When fcc La is calculated with PBE, the bulk modulus is 25 GPa. Measurements on it find a bulk modulus of 24.8 GPa (fcc).

We ran MACE-MPA-0 (machine-learned potential) on monoclinic SnGe$_4$Pb (P2$_1$) and found that its shear modulus (Hill average) is 24.06 GPa, its Young's modulus (Hill average) is 62.10 GPa, its Poisson's ratio (Hill average) is 0.291, its longitudinal speed of sound in a polycrystal is 3.654 km/s, its transverse speed of sound in a polycrystal is 1.984 km/s and its elastic Debye temperature is 217.3 K.

We ran vdW-DF-C09 on rhombohedral sodium lithium niobium oxide NaLiNb$_2$O$_6$ (R3) (pressure: 2 GPa) and found that its theoretical smallest direct gap is 3.028 eV.

We ran PBEsol on monoclinic ordered Zr$_{0.25}$Ti$_{0.75}$O$_2$ (Pm) and found that its theoretical smallest direct gap is 3.063 eV.